Computed values

Crystal; System; Functional; Remark; Result
(100) surface of Si0.5Ge0.5 in the 2×1 reconstruction with one H at each end of every dimer; etch step (*Ge)(*GeH)(*Si)Si(OH) + H2O(g) → (*GeH)(*Si)Si(OH)2 + *GeH (H2O breaking the Si-Ge back bond), reactant geometry at Si: r(Si–O) = 1.66, r(Si–Si) = 2.36, r(Si–Ge) = 2.40 and 2.47 Å, scissile bond 2.40 Å, A_cell = 1.22 nm²; r2SCAN+rVV10; "one random arrangement of the alloy; so low a frequency is only rough"; lower bound on the transition state's imaginary frequency 180 cm-1
gas-phase dissociative ionization e⁻ + GeH(OMe) → GeH⁺ + OCH3 + 2 e⁻; -; r2SCAN-D4//ωB97X-D3(BJ); not checked against measurements; thermochemical threshold energy at 0 K 11.62 eV
gas-phase reaction Pt(C5Me5)Me3 → Pt(C5Me5)Me2 + Me; -; a collision-limit estimate on ωB97M-V//PBE0-D3(BJ); not checked against measurements; "log10 of an upper bound on the high-pressure rate constant in s⁻¹ (200 °C) -4.9; log10 of an upper bound on the high-pressure rate constant in s⁻¹ (300 °C) -0.8; log10 of an upper bound on the high-pressure rate constant in s⁻¹ (400 °C) 2.1"
am-In2O3; O atom (bonded to 3 In at 2.05 to 2.19 Å), defect-free, melt-quenched sample 2; r2SCAN with semicore states; "such values missed their lab check; a learned potential made the glass"; quadrupole coupling C_Q of ¹⁷O 3.05 MHz
am-Ga2O3; "O atom (bonded to 3 Ga; 2.90 Å from the defect) at an O vacancy (charge +2; the missing O was bonded to 4 Ga; nearest metals Ga at 1.9 Å, Ga at 2.1 Å, Ga at 2.4 Å, Ga at 2.6 Å and Ga at 3.1 Å)"; LAK on r2SCAN geometries; "such values missed their lab check; a learned potential made the glass"; quadrupole coupling C_Q of ¹⁷O 4.66 MHz
H-capped silicon (100)-(2×1) surface, one H on each atom of the dimers; (benzene)(1,3-cyclohexadiene)ruthenium adsorbed, 1.18 nm² supercell; HSE06-D3(BJ)//r2SCAN+rVV10; not checked against measurements; molecular adsorption energy (negative if bound) -0.71 eV
aqueous species Cu(NH3)6²⁺; spin-1/2 octahedral complex; B3LYP-D4/C-PCM with 12 explicit outer waters; -; "mean bond length from Cu to ammonia 2.218 Å; number of hydrogen bonds donated to the outer waters 4; number of hydrogen bonds accepted from the outer waters 0.00"
free pair of neutral arsenic and mercury atoms; lowest state found, classical two-body scattering using the repulsive portion of V(R), COM collision energy; scalar-relativistic PBE0; not checked against measurements; "momentum-transfer cross section (at 100 eV) 4.89 Å²; momentum-transfer cross section (at 300 eV) 3.21 Å²; momentum-transfer cross section (at 1000 eV) 1.82 Å²; momentum-transfer cross section (at 3000 eV) 1.00 Å²"
CH3C(CH)C(CH2)CH3(ads) on Ru(10-15); -; rev-vdW-DF2; -; "net Bader charge on the adsorbate -0.69 e; work function change on adsorption (one adsorbate per 1.35 nm²) -0.55 eV; highest harmonic wavenumber of the adsorbate 3066 cm-1"
amorphous Al2O3 with a surface OH density of 7.2 nm⁻²; "C atom (in a molecule with no bond to the surface; bonded to H and 2 C; one of 5 alike) of intact adsorbed PhSH, areal coverage of 0.90 per square nanometer"; PBEsol ΔSCF on r2SCAN+rVV10 geometries; "its lab check passed, but had no case like this; one small patch, and a learned potential made the glass; the surface is metastable, as it has a lower form"; core-level C 1s binding energy (from the vacuum level of the adsorbate-free surface, calibrated to one measured line) 290.07 eV
gas-phase reaction HfCpCl3 + SiH3OSiOSiH3 → Hf(SiCl(OSiH3)2)CpCl2; "second reactant: a molecular model of a twofold Si, which is a silylene; surface modeled: silica"; ωB97M-V//ωB97X-D3(BJ); not checked against measurements; "reaction enthalpy at 298 K -57.2 kJ/mol; Gibbs energy of reaction at 100 °C and 1 bar 14.5 kJ/mol; Gibbs energy of reaction at 200 °C and 1 bar 35.5 kJ/mol; Gibbs energy of reaction at 300 °C and 1 bar 56.7 kJ/mol; Gibbs energy of reaction at 400 °C and 1 bar 78.0 kJ/mol"
(101) face of alpha-cristobalite SiO2 carrying 4.9 hydroxyls per square nanometre as single silanols; "N atom (in C7H13HfN2; bonded to 2 C and Hf; accepting an H bond from O) of the adsorbed product of the step O-Hf(C5H5)(NMe2)2* + NH3 → O-Hf(C5H5)(NH2)(NMe2)* + HNMe2 (earlier: HfCp(NMe2)3 binds at O-H and loses NMe2 as HNMe2), areal coverage of 0.61 per square nanometer"; r2SCAN+rVV10; the product may have lower forms; "shortest bond length N-C 1.45 Å; longest bond length N-C 1.46 Å; bond length N-Hf 2.03 Å; hydrogen-bond length from H to its acceptor (accepted from O) 2.13 Å; height above the adsorbate-free surface's top heavy atom 1.9 Å"